Simulation summary

crystal & system & theory & remark & result \\
\hline
(OH + H)/Si(100)-(2×1) (one pair per dimer, all OH on one side of the row) & C atom (in C2HF3O2; bonded to 3 F and C) of reacted CF3COOH (inserted into a surface Si-Si bond), surface coverage 0.85 nm⁻² & r2SCAN+rVV10 & other products may be lower & shortest bond length C-F 1.34 Å; longest bond length C-F 1.35 Å; bond length C-C 1.54 Å; height above the adsorbate-free surface's top heavy atom 1.3 Å \\
dried a-SiO2 with strained, exposed Si atoms and 1.4 free OH groups per nm² & C atom (in C2F3O2; bonded to 3 F and C) of reacted CF3COOH (split into C2F3O2 (on Si) and H (on O)), surface coverage 0.69 nm⁻² & r2SCAN+rVV10 & one small patch, and a learned potential made the glass; the surface is metastable, as it has a lower form; other products may be lower & shortest bond length C-F 1.33 Å; longest bond length C-F 1.34 Å; bond length C-C 1.54 Å; height above the adsorbate-free surface's top heavy atom 2.3 Å \\
half-monolayer (2×1) phase of O in triply coordinated sites on Mo(110) & C atom (in C2F3O2; bonded to 3 F and C) of reacted CF3COOH (split into C2F3O2 (on Mo) and H (on Mo)), surface coverage 0.89 nm⁻² & r2SCAN+rVV10 & other products may be lower & shortest bond length C-F 1.32 Å; longest bond length C-F 1.34 Å; bond length C-C 1.54 Å; height above the adsorbate-free surface's top heavy atom 2.7 Å \\
gaseous trifluoroacetic acid (CF3COOH) & C atom (bonded to 3 F and C), isolated molecule & r2SCAN+rVV10 & - & shortest bond length C-F 1.33 Å; longest bond length C-F 1.34 Å; bond length C-C 1.54 Å \\
TiN(111), with a full layer of O in the places of the next N, and H on one O in three & C atom (bonded to 3 F and C; one of 2 alike) of intact adsorbed hexafluoroacetylacetone (enol), coverage 1.08 per nm² & r2SCAN+rVV10 & an idealized termination; a bond of the surface opens & shortest bond length C-F 1.34 Å; longest bond length C-F 1.36 Å; bond length C-C 1.50 Å; height above the adsorbate-free surface's top heavy atom 3.3 Å \\
β-Si3N4(0001) surface with 6.0 NH2 and 6.0 NH groups per nm² & C atom (in C5HF6O2, which has no bond to the surface; bonded to 3 F and C; one of 2 alike) of reacted hexafluoroacetylacetone (enol) (split into C5HF6O2 (with no bond to the surface) and H (on N)), surface coverage 0.67 nm⁻² & r2SCAN+rVV10 & other products may be lower & shortest bond length C-F 1.34 Å; longest bond length C-F 1.36 Å; bond length C-C 1.55 Å; height above the adsorbate-free surface's top heavy atom 3.4 Å \\
surface-hydroxylated m-HfO2(-111) (2.3 OH_t and 2.3 OH_br per nm²) & C atom (in C2F3O2; bonded to 3 F and C) of the adsorbed product of the step OH* + CF3COOH → O2CCF3* + H2O, surface coverage 0.76 nm⁻² & r2SCAN+rVV10 & the product may have lower forms & shortest bond length C-F 1.33 Å; longest bond length C-F 1.35 Å; bond length C-C 1.55 Å; height above the adsorbate-free surface's top heavy atom 2.3 Å \\
amorphous InGaZnO4 with 6.9 OH per nm² & C atom (bonded to 3 F and C; one of 2 alike) of intact adsorbed hexafluoroacetylacetone (enol), coverage 0.86 per nm² & r2SCAN+rVV10 & one small patch, and a learned potential made the glass; the surface is metastable, as it has a lower form; at best metastable, as a reacted form is lower; a bond of the surface opens & shortest bond length C-F 1.33 Å; longest bond length C-F 1.36 Å; bond length C-C 1.54 Å; height above the adsorbate-free surface's top heavy atom 1.7 Å \\
bare (010) surface of NiSi (space group Pnma, b < a and b < c) & C atom (in C4F5; bonded to 2 F and C) of reacted hexafluorobutadiene (split into C4F5 (on Ni and Si) and F (on Si)), surface coverage 0.89 nm⁻² & r2SCAN+rVV10 & the thin slab distorts; the surface is metastable, as it has a lower form; other products may be lower & shortest bond length C-F 1.31 Å; longest bond length C-F 1.32 Å; bond length C-C 1.34 Å; height above the adsorbate-free surface's top heavy atom 2.8 Å \\